Simulation summary

hexagonal close-packed Pt by SevenNet-0 (machine-learned potential) (remark: without LO-TO splitting) → highest zone-center phonon 121 cm⁻¹
KInS2 (I-4m2) by HSE06 → calculated smallest direct gap 2.809 eV
HfZrCu2 (P4mm) by HSE06 (remark: without LO-TO splitting) → highest zone-center phonon 205 cm⁻¹
NaSc2BiO6 (R3), P = 8 GPa by optPBE-vdW → calculated band gap 1.7 eV